Zn2Fe (space group Cmcm)
functional: r2SCAN meta-GGA
crystal density: 7.91 g cm⁻³
formation energy ΔE_cp relative to the most competing phases: 8 meV/atom
atomisation energy per atom: 2.56 eV per atom
total density of states (TDOS) at E_F: 0.31 per eV per atom

B27 HfB, (211)-oriented surface
functional: r2SCAN meta-GGA
vacuum work function: 3.6 eV

Nb8BaO14 (space group Pbam)
functional: r2SCAN meta-GGA
magnetic moment per atom: 0.0 μB per atom

V5Ge (space group Cmmm)
functional: DFT-LDA
cell volume per atom: 13 A^3/atom

Ga5CuS8 (space group F-43m)
functional: DD-r²SCANH with spin-orbit coupling
bandgap difference (lowest direct − fundamental, DD-r2SCANH): 0.18 eV

RhSi (space group Pnma), (011) surface
functional: RPBE
*CO adsorption energy ΔE from RPBE: -0.85 eV

Th2GeI2 (space group R-3m)
functional: r²SCAN+D4
B_0: 26 GPa

Ca7Sb3O2 (space group I4/mmm), (101)-oriented surface
functional: r2SCAN meta-GGA
surface formation energy: 0.6 J/m2